Calculated properties

| Formula | System | Functional | Remark | Change in the same atom's As 3d binding energy on introducing the defect [eV] | As 3d initial-state shift referenced to the same atom without the defect [eV] | As 3d chemical shift due to final-state effects, relative to the same atom in the defect-free system [eV] |
|---|---|---|---|---|---|---|
| Al2O3 on As-terminated In0.5Ga0.5As(001) | As atom (bonded to 1 H at 1.50 Å, 1 Al at 2.45 Å, 1 Ga at 2.52 Å and 1 In at 2.65 Å; bonded to the added H; 1.4 Å into the In0.5Ga0.5As from the interface) at a regular As-As bond with added 2 H (charge 0; 1.2 Å into the In0.5Ga0.5As from the interface) in a stack | PBEsol ΔSCF on HSE06 geometries | atoms' shifts narrowly missed their lab check; one small model of the interface; the alloy is an ordered stand-in; atoms move off their sites | 0.24 | -0.06 | 0.30 |